First-principles data

AgRb4CsO2Te in P4/mmm / r2SCAN+D4 / ΔEf: -1.1 eV atom⁻¹
Ca4N2HI in R-3m / DFT-LDA (remark: doubtful: it includes the strain energy of another functional's geometry) / ΔEf: -1.3 eV atom⁻¹
Sc2HgSe2Te2 in C2 / r2SCAN+rVV10 / ΔEf: -1.0 eV atom⁻¹
WMo2TaN4 in Amm2 / GGA-PBEsol / ΔEf: -0.7 eV atom⁻¹
HgAlSI in P3m1 / r2SCAN+D3(BJ) / ΔEf: -0.8 eV atom⁻¹
InZn5Te in P4/mmm / r²SCAN / ΔEf: 0.1 eV atom⁻¹
Sn2TaSe4Te2 in C2/m / PET-OMAD-S (machine-learned potential) / ΔEf: -0.4 eV atom⁻¹
Al2V6C in Immm / PET-OMat-S (machine-learned potential) (remark: doubtful) / ΔEf: -0.3 eV atom⁻¹